Relaxed structures from a DFT study of the In vacancy at the P core of the perfect 60° dislocation in InP (F-43m)

They can include metastable forms and reference structures, such as a clean host or a free molecule. Learned potentials proposed many of the starting structures, and made any amorphous part.

The defect in the dipole's cell (In287P288, charge -3), relaxed in r2SCAN:
575
Lattice="19.6787 -20.5315 -0.9592 23.5939 20.5315 0.4259 0 0 16.707" pbc="T T T"
P 25.723 -0.456 -0.305
P 23.93 -3.84 -0.031
In 19.047 -2.971 -0.034
In 26.345 -2.964 -0.034
In 24.027 -16.697 0.148
P 21.71 -7.257 0.139
In 24.116 -6.399 0.111
P 16.705 -3.88 0.065
P 31.597 -3.539 0.076
P 21.55 -17.543 0.186
In 16.801 -16.705 0.246
P 24.156 -14.114 0.217
In 19.347 -13.253 0.25
In 26.602 -13.271 0.23
P 26.649 -10.673 0.209
In 21.781 -9.82 0.204
In 29.08 -9.784 0.24
P 29.096 -7.172 0.158
In 16.9 -6.422 0.209
In 31.524 -6.182 0.198
P 16.957 -14.149 0.316
P 19.381 -10.692 0.256
In 14.622 -9.867 0.368
P 14.549 -7.336 0.366
In 12.061 -3.136 0.432
In 34.253 -2.857 0.382
P 11.477 -0.698 0.355
P 12.239 -10.711 0.495
In 9.807 -6.556 0.587
P 42.194 -0.474 0.552
P 35.105 -0.42 0.609
In 37.525 0.404 0.552
P 7.41 -7.325 0.737
P 9.746 -4.067 0.669
P 38.003 2.934 0.747
In 5.393 -2.932 0.856
In 33.435 4.071 0.931
In 35.85 7.297 0.863
In 1.387 0.448 1.048
In 8.671 0.371 0.995
P 33.436 6.581 0.996
P 6.111 -0.459 1.072
In 31.593 0.746 1.142
P 31.072 3.239 1.126
In 31.017 10.691 1.091
P 9.235 2.917 1.201
In 28.66 7.367 1.21
P 28.617 9.892 1.218
In 11.784 3.611 1.313
P 11.78 6.269 1.285
P 26.308 6.429 1.325
In 14.185 7.224 1.344
P 14.211 9.839 1.273
P 21.493 9.813 1.347
In 16.648 10.681 1.333
In 23.893 10.693 1.306
P 23.963 13.248 1.331
P 16.732 13.261 1.323
In 26.357 14.159 1.273
In 26.45 3.881 1.383
P 19.12 6.395 1.405
In 21.525 7.253 1.387
In 19.179 14.097 1.356
P 19.418 16.655 1.412
P 26.57 16.702 1.355
In 21.878 17.547 1.405
P 16.858 2.964 1.489
P 24.102 2.964 1.507
In 19.264 3.83 1.508
P 14.963 -0.54 1.634
P 29.385 -0.374 1.675
In 17.291 0.42 1.726
P 22.148 -0.455 1.788
In 24.522 0.429 1.761
In 22.662 -2.982 2.033
P 20.277 -3.847 2.074
P 27.687 -3.782 2.086
In 15.502 -3.011 2.145
In 30.132 -2.836 2.087
P 25.377 -7.236 2.209
In 20.485 -6.402 2.221
In 27.801 -6.355 2.225
P 17.948 -17.581 2.325
In 20.37 -16.674 2.273
P 20.531 -14.11 2.332
In 22.951 -13.245 2.298
P 22.996 -10.673 2.292
P 30.279 -10.72 2.341
In 18.187 -9.833 2.347
In 25.417 -9.812 2.283
P 18.105 -7.28 2.298
P 32.732 -7.152 2.309
In 15.799 -13.273 2.411
P 15.813 -10.73 2.438
In 35.207 -6.381 2.45
In 13.363 -6.533 2.48
P 13.237 -4.021 2.48
P 35.405 -3.812 2.489
In 37.92 -2.989 2.542
In 11.039 -9.917 2.6
P 10.999 -7.404 2.646
In 41.051 0.416 2.642
P 38.604 -0.491 2.659
In 33.921 0.605 2.678
In 6.29 -6.429 2.843
In 8.796 -3.144 2.832
In 36.906 3.872 2.842
P 37.007 6.41 2.927
P 6.391 -3.896 2.951
P 34.523 3.097 2.985
In 4.977 0.448 3.146
In 32.248 7.355 3.106
P 9.583 -0.71 3.239
P 2.495 -0.434 3.151
P 5.5 2.988 3.233
In 29.933 4.006 3.239
P 32.213 9.872 3.162
In 8.01 3.784 3.27
P 8.111 6.378 3.301
P 29.862 6.533 3.274
In 27.446 10.734 3.316
In 13.004 10.758 3.346
P 13.131 2.841 3.447
In 10.571 7.186 3.358
In 25.114 7.277 3.415
P 17.862 9.807 3.427
P 25.068 9.83 3.394
In 20.283 10.664 3.433
P 20.369 13.227 3.442
P 27.484 13.271 3.358
In 22.786 14.111 3.424
In 25.447 17.591 3.447
P 27.64 3.014 3.479
In 15.542 3.783 3.542
P 15.447 6.371 3.452
P 22.731 6.394 3.483
In 17.87 7.232 3.482
P 23.023 16.665 3.488
In 13.554 0.265 3.573
P 20.508 2.967 3.62
In 22.894 3.838 3.58
In 28.164 0.514 3.732
In 20.903 0.425 3.848
P 18.523 -0.454 3.869
P 25.813 -0.446 3.857
P 23.939 -3.836 4.144
In 19.052 -2.975 4.148
In 26.356 -2.968 4.14
P 21.713 -7.257 4.314
P 29.093 -7.178 4.33
In 24.12 -6.398 4.285
P 16.71 -3.883 4.252
P 31.581 -3.553 4.255
P 21.528 -17.533 4.365
In 16.802 -16.704 4.42
In 23.986 -16.658 4.354
P 24.143 -14.088 4.396
In 19.347 -13.255 4.426
In 26.588 -13.249 4.413
P 19.38 -10.692 4.432
P 26.644 -10.661 4.382
In 21.782 -9.823 4.38
In 29.081 -9.791 4.412
In 16.906 -6.427 4.391
In 31.522 -6.2 4.372
P 16.952 -14.145 4.494
In 14.632 -9.909 4.544
P 14.57 -7.382 4.54
P 11.422 -0.691 4.477
In 12.062 -3.143 4.565
In 34.215 -2.867 4.561
P 12.248 -10.757 4.656
P 42.183 -0.479 4.719
In 37.453 0.424 4.729
In 9.818 -6.646 4.766
P 34.97 -0.383 4.778
P 7.403 -7.351 4.912
P 9.792 -4.155 4.891
P 37.993 2.947 4.924
In 35.854 7.256 5.032
In 5.351 -2.94 5.05
In 33.452 4.018 5.103
In 1.352 0.461 5.232
P 33.438 6.534 5.17
P 6.043 -0.456 5.286
In 8.575 0.359 5.293
P 31.085 3.187 5.332
In 31.012 10.663 5.268
P 9.202 2.88 5.4
In 28.665 7.33 5.372
P 28.614 9.86 5.387
In 11.769 3.584 5.502
P 11.769 6.24 5.473
P 26.309 6.411 5.497
In 14.179 7.205 5.524
P 14.204 9.823 5.451
P 21.478 9.805 5.524
In 16.643 10.667 5.51
In 23.878 10.687 5.484
P 16.73 13.247 5.499
P 23.947 13.244 5.51
In 19.176 14.09 5.532
In 26.34 14.153 5.454
P 26.537 16.701 5.537
In 26.46 3.863 5.57
P 19.103 6.379 5.583
In 21.509 7.242 5.565
P 19.413 16.648 5.586
In 21.873 17.539 5.585
P 16.832 2.945 5.671
P 24.109 2.955 5.676
In 19.247 3.812 5.687
P 14.822 -0.551 5.87
P 22.177 -0.459 5.948
P 29.329 -0.418 5.904
In 17.2 0.392 5.908
In 24.556 0.423 5.911
In 22.667 -2.988 6.211
In 31.453 0.833 6.189
P 20.281 -3.851 6.255
P 27.685 -3.793 6.265
In 15.511 -3.008 6.329
In 30.137 -2.88 6.294
P 25.375 -7.238 6.386
In 20.488 -6.405 6.399
In 27.8 -6.367 6.402
P 17.946 -17.576 6.502
In 20.367 -16.669 6.464
P 20.529 -14.106 6.512
In 22.949 -13.243 6.493
P 22.994 -10.671 6.472
P 30.276 -10.719 6.517
In 18.188 -9.836 6.527
In 25.415 -9.814 6.466
P 18.108 -7.284 6.48
P 32.729 -7.155 6.487
In 15.804 -13.27 6.598
P 15.811 -10.729 6.633
In 13.374 -6.588 6.637
In 35.205 -6.387 6.62
P 13.26 -4.069 6.589
P 35.402 -3.815 6.651
In 37.918 -2.994 6.717
In 11.053 -9.997 6.768
P 11.025 -7.495 6.804
P 38.605 -0.494 6.795
In 41.048 0.421 6.802
In 6.274 -6.475 7.02
In 8.728 -3.262 7.003
In 34.078 0.649 6.971
In 36.937 3.893 7.038
P 6.327 -3.939 7.13
P 37.007 6.427 7.123
P 34.547 3.143 7.194
P 2.444 -0.425 7.336
In 4.899 0.481 7.349
In 32.252 7.326 7.279
P 32.212 9.842 7.335
P 5.475 3.006 7.415
P 9.359 -0.806 7.509
In 7.979 3.813 7.473
In 29.941 4.012 7.457
P 8.1 6.396 7.473
P 29.858 6.528 7.454
In 10.565 7.189 7.542
In 27.434 10.716 7.478
In 13.002 10.755 7.523
P 27.465 13.252 7.53
P 15.433 6.355 7.636
In 25.111 7.264 7.586
P 17.855 9.799 7.608
P 25.058 9.816 7.564
In 20.277 10.66 7.613
P 20.362 13.225 7.622
In 22.779 14.11 7.607
In 25.435 17.591 7.642
P 13.09 2.827 7.669
P 27.648 2.994 7.664
In 15.535 3.766 7.735
In 22.896 3.829 7.75
P 22.727 6.385 7.653
In 17.861 7.222 7.662
P 23.013 16.665 7.673
P 20.509 2.96 7.789
In 13.571 0.3 7.944
P 18.526 -0.462 8.01
P 25.772 -0.468 8.041
In 20.908 0.418 7.994
In 28.109 0.483 7.98
P 23.935 -3.845 8.322
In 19.049 -2.981 8.327
In 26.353 -2.984 8.324
P 16.703 -3.887 8.432
P 21.712 -7.261 8.493
P 29.091 -7.177 8.508
In 24.12 -6.405 8.465
P 31.584 -3.557 8.451
P 21.53 -17.533 8.55
In 16.814 -16.702 8.608
In 24.002 -16.677 8.584
P 24.146 -14.099 8.581
In 19.351 -13.255 8.611
In 26.591 -13.26 8.615
P 19.381 -10.694 8.612
P 26.645 -10.667 8.561
In 21.782 -9.824 8.561
In 29.077 -9.788 8.591
In 16.899 -6.434 8.569
In 31.522 -6.204 8.555
P 11.268 -0.943 8.608
P 16.958 -14.145 8.677
In 14.619 -9.895 8.734
P 14.552 -7.362 8.74
In 12.065 -3.406 8.694
In 34.229 -2.901 8.742
P 12.235 -10.743 8.872
In 9.82 -6.817 8.921
P 42.145 -0.468 8.902
In 37.566 0.413 8.915
P 9.783 -4.345 8.977
P 35.128 -0.461 8.962
P 7.383 -7.397 9.085
P 38.011 2.948 9.112
In 35.845 7.265 9.236
In 5.365 -2.942 9.255
In 33.413 4.017 9.316
In 1.324 0.467 9.436
P 33.43 6.535 9.359
In 30.996 10.622 9.442
P 5.938 -0.418 9.481
In 8.36 0.487 9.534
P 31.069 3.131 9.542
In 28.645 7.333 9.544
P 9.165 2.941 9.594
P 14.204 9.832 9.629
P 28.592 9.855 9.554
In 26.346 14.158 9.634
In 11.761 3.623 9.736
P 11.76 6.266 9.659
P 26.298 6.398 9.67
In 14.179 7.215 9.71
In 21.52 7.245 9.739
P 21.486 9.807 9.699
In 16.642 10.677 9.689
In 23.886 10.688 9.66
P 23.954 13.245 9.686
P 16.723 13.259 9.679
In 19.171 14.095 9.712
P 26.545 16.705 9.722
In 26.46 3.849 9.754
P 19.114 6.385 9.757
P 19.404 16.655 9.766
In 21.862 17.547 9.768
P 16.852 2.955 9.851
P 24.102 2.954 9.851
In 19.263 3.821 9.86
P 14.897 -0.535 10.055
P 22.147 -0.469 10.113
P 29.324 -0.412 10.113
In 17.265 0.408 10.064
In 24.516 0.42 10.086
P 20.278 -3.856 10.431
P 27.679 -3.798 10.449
In 22.664 -2.993 10.388
In 31.514 0.743 10.435
In 15.48 -3.031 10.5
In 30.126 -2.867 10.483
In 25.417 -9.817 10.644
P 25.373 -7.243 10.565
In 20.486 -6.41 10.576
In 27.797 -6.369 10.584
P 17.947 -17.58 10.691
In 20.369 -16.675 10.653
P 20.532 -14.111 10.693
In 22.953 -13.245 10.675
P 22.995 -10.674 10.651
P 30.279 -10.698 10.693
In 18.187 -9.837 10.705
P 18.105 -7.285 10.656
P 32.729 -7.142 10.671
P 10.235 -0.915 10.656
In 15.803 -13.268 10.778
P 15.81 -10.726 10.813
In 13.357 -6.542 10.845
In 35.204 -6.374 10.809
P 13.21 -4.02 10.844
P 35.396 -3.803 10.855
In 37.915 -2.987 10.901
In 11.043 -9.94 10.988
In 8.903 -3.221 11.047
P 38.597 -0.491 11.033
In 41.042 0.419 11.015
P 11.002 -7.428 11.051
In 34.165 0.617 11.081
In 6.311 -6.403 11.183
In 36.929 3.885 11.224
P 6.455 -3.87 11.295
P 37.01 6.42 11.308
P 34.543 3.129 11.376
P 2.445 -0.429 11.511
In 32.246 7.346 11.467
P 32.213 9.864 11.521
P 5.522 2.978 11.612
In 29.93 4.059 11.617
P 29.844 6.571 11.624
In 4.932 0.435 11.67
P 8.111 6.385 11.661
In 10.558 7.215 11.738
P 25.074 9.831 11.741
In 27.451 10.743 11.655
In 13.005 10.769 11.703
P 27.503 13.281 11.7
P 27.651 2.988 11.84
In 8.069 3.773 11.808
P 15.46 6.394 11.812
P 22.736 6.394 11.83
In 17.882 7.244 11.836
In 25.12 7.277 11.762
P 17.868 9.817 11.781
In 20.289 10.669 11.788
P 20.369 13.232 11.795
In 22.786 14.114 11.782
P 23.013 16.667 11.845
In 25.432 17.596 11.827
P 13.14 2.903 11.854
In 15.556 3.81 11.908
In 22.9 3.837 11.928
P 20.515 2.968 11.968
In 13.595 0.353 12.064
P 18.538 -0.455 12.187
P 25.715 -0.476 12.211
In 20.915 0.425 12.172
In 28.054 0.453 12.165
P 23.928 -3.85 12.5
In 19.044 -2.977 12.497
In 26.345 -2.982 12.506
P 11.309 -0.644 12.506
In 24.116 -6.409 12.644
P 16.699 -3.883 12.602
P 31.581 -3.541 12.63
P 21.542 -17.54 12.729
In 24.016 -16.678 12.736
P 26.647 -10.66 12.741
In 21.781 -9.827 12.738
P 21.709 -7.264 12.67
P 29.092 -7.17 12.69
In 16.9 -6.428 12.744
In 31.518 -6.183 12.737
In 16.799 -16.708 12.789
P 24.156 -14.098 12.759
In 19.347 -13.258 12.787
In 26.605 -13.252 12.784
P 19.38 -10.697 12.788
In 29.079 -9.78 12.771
P 16.954 -14.15 12.855
In 14.623 -9.883 12.913
P 14.555 -7.353 12.921
In 12.041 -3.066 12.927
In 34.219 -2.822 12.928
P 12.244 -10.738 13.055
In 9.802 -6.523 13.127
P 42.183 -0.478 13.085
In 37.457 0.401 13.132
P 7.412 -7.309 13.262
P 9.751 -4.016 13.256
P 34.984 -0.365 13.257
P 37.999 2.929 13.294
In 5.345 -2.879 13.401
In 35.845 7.272 13.414
P 6.261 -0.543 13.549
In 33.408 4.023 13.498
P 33.433 6.543 13.535
In 1.359 0.451 13.622
In 31.486 0.698 13.634
In 31.02 10.704 13.618
P 9.315 2.691 13.742
P 31.034 3.236 13.708
In 28.653 7.378 13.725
P 28.618 9.903 13.735
P 11.801 6.32 13.826
P 26.31 6.421 13.847
P 14.22 9.86 13.806
In 23.892 10.69 13.837
In 26.356 14.144 13.806
In 11.684 3.678 13.875
In 26.463 3.868 13.913
P 19.122 6.398 13.935
In 14.2 7.25 13.884
In 21.528 7.253 13.917
P 21.492 9.813 13.876
In 16.656 10.69 13.865
P 23.96 13.243 13.86
P 16.737 13.265 13.854
In 19.183 14.099 13.888
P 19.416 16.655 13.942
P 26.561 16.678 13.878
In 21.873 17.543 13.948
P 16.864 2.976 14.024
P 24.107 2.965 14.03
In 19.271 3.834 14.04
P 14.941 -0.513 14.175
In 17.285 0.432 14.242
P 22.146 -0.461 14.298
P 29.278 -0.383 14.29
In 24.513 0.428 14.276
P 20.274 -3.852 14.603
P 27.678 -3.792 14.626
In 22.66 -2.987 14.563
In 30.113 -2.815 14.641
P 25.373 -7.241 14.744
In 15.487 -3.001 14.672
In 20.373 -16.673 14.817
In 22.956 -13.245 14.842
P 22.996 -10.673 14.828
In 25.418 -9.816 14.822
P 18.105 -7.287 14.831
P 32.733 -7.142 14.844
In 20.483 -6.406 14.751
In 27.795 -6.361 14.762
P 17.954 -17.58 14.862
P 20.535 -14.109 14.868
P 30.281 -10.697 14.874
In 18.185 -9.839 14.879
In 15.789 -13.279 14.95
P 15.809 -10.733 14.986
In 13.35 -6.482 15.002
In 35.209 -6.374 14.977
P 13.204 -3.961 14.994
P 35.408 -3.811 15.005
In 11.036 -9.884 15.137
In 37.921 -2.992 15.075
P 10.993 -7.368 15.186
P 38.638 -0.504 15.176
In 41.065 0.416 15.176
In 6.32 -6.374 15.374
In 8.796 -2.834 15.361
In 33.717 0.604 15.431
In 36.884 3.851 15.389
P 6.446 -3.848 15.454
P 36.998 6.395 15.48
P 9.807 -0.473 15.617
In 5.09 0.387 15.583
P 34.499 3.075 15.55
In 32.244 7.372 15.63
P 2.539 -0.44 15.676
P 5.557 2.955 15.747
In 8.107 3.749 15.703
P 32.215 9.892 15.689
In 29.91 4.084 15.787
P 8.123 6.369 15.825
P 29.842 6.6 15.806
In 27.46 10.752 15.842
In 10.566 7.213 15.891
In 25.126 7.285 15.939
P 25.082 9.838 15.919
In 13.006 10.772 15.878
P 27.514 13.289 15.885
P 13.135 2.867 15.961
P 27.636 3.02 16.018
P 15.46 6.386 15.985
P 22.742 6.401 16.01
In 17.879 7.243 16.015
P 17.87 9.818 15.959
In 20.291 10.672 15.965
P 20.375 13.235 15.974
In 22.794 14.116 15.957
P 23.037 16.669 16.022
In 25.467 17.598 15.978
P 20.52 2.973 16.148
In 15.537 3.794 16.077
In 22.904 3.844 16.107
In 13.583 0.29 16.173
In 28.06 0.495 16.315
P 18.548 -0.447 16.371
In 20.923 0.43 16.362
